Calculated properties

Crystal & Theory & Orientation-averaged shear modulus G [GPa] & Orientation-averaged Young's modulus [GPa] & Isotropic Poisson's ratio & C11 [GPa] & C12 [GPa] & C13 [GPa] & expt. \\
\hline
rock-salt NbC & RPBE & 199 & 486 & 0.221 & 634 & 119 & 119 & shear modulus 188 GPa (B1, 300 K), Young's modulus 580 GPa, Poisson's ratio 0.227, C11 620 GPa (rock salt, single crystal), C12 200 GPa (rock salt, single crystal) \\